Compound & Symmetry & Functional & Shear modulus [GPa] & Young's modulus [GPa] \\
\hline
TiSnCl$_{6}$ & R-3 & r2SCAN+rVV10 & 14 & 36 \\
LaRhC & P4$_{2}$/mmc & r2SCAN & 42 & 113 \\